crystal  case  method  remark  initial-state Zn 1s binding-energy shift (relative to its element's mean in the defect-free film) [eV]  initial-state Zn 1s binding-energy shift (relative to the same atom without the defect) [eV]
amorphous ternary oxide containing gallium and zinc in a mole ratio of 1 to 5  Zn atom (bonded to 4 O; 2.57 Å from the defect) at an O vacancy holding two H (charge +2; as one H on metal and a hydroxyl; the missing O was bonded to 2 Ga and 1 Zn; nearest metals Ga at 1.7 Å, Zn at 2.0 Å, Ga at 2.9 Å, Zn at 3.0 Å and Ga at 3.3 Å)  r2SCAN  not checked against measurements; a learned potential made the glass; without the cell's charged background, about 0.2 eV higher per unit of positive charge; with the core hole its sign may differ  0.18  0.33
amorphous In-Zn oxide (In:Zn = 1:3)  Zn atom (bonded to 4 O; 3.67 Å from the defect) at an O vacancy holding one H (charge +1; as H on metal; the missing O was bonded to 4 Zn; nearest metals Zn at 1.9 Å, Zn at 2.0 Å, Zn at 2.1 Å, Zn at 2.7 Å and Zn at 3.4 Å)  r2SCAN  not checked against measurements; a learned potential made the glass; without the cell's charged background, about 0.2 eV higher per unit of positive charge; with the core hole its sign may differ  -0.27  0.04